{"compound": "ordered InP0.5As0.5", "space_group": "P-4m2, No. 115", "system": "biaxially strained by +0.5% in the (001) plane", "method": "PBE+D3(BJ)", "volume [Å³/atom]": 27.1}
{"compound": "diphosphorus trioxide (P2O3)", "space_group": "P-3m1, No. 164", "method": "PBEsol", "remark": "doubtful", "lattice constant c [Å]": 6.649}
{"compound": "Na2TiMoO6", "space_group": "P4/mmm, No. 123", "method": "MACE-MPA-0 (machine-learned potential)", "shear modulus (Hill average) [GPa]": 93.39, "Young's modulus (Hill average) [GPa]": 236.4, "elastic constant C11 [GPa]": 366.6, "elastic constant C12 [GPa]": 79.48, "elastic constant C13 [GPa]": 79.86, "elastic constant C33 [GPa]": 304.9}
{"compound": "PbAl2ZrO6", "space_group": "I-42m, No. 121", "system": "external pressure of 20 GPa", "method": "PBEsol", "volume [Å³/atom]": 9.5}
{"compound": "rutile WO2", "space_group": "P42/mnm", "method": "PBEsol", "energy of formation [eV/atom]": -1.96, "observed": "WO2 (monoclinic, P21/c): formation enthalpy = -589.5 kJ/mol (298 K)"}
{"compound": "ZrVS2Se2", "system": "two-dimensional crystal", "method": "PBEsol", "remark": "doubtful", "net moment [μB/atom]": 0.16}
{"compound": "Ni4Hg3Si3", "space_group": "Pm, No. 6", "method": "PBEsol", "volume [Å³/atom]": 14.8}
{"compound": "ordered Zr0.5Hf0.5O2", "space_group": "P-4m2, No. 115", "system": "external pressure of 12 GPa", "method": "PW91", "computed band gap [eV]": 4.16}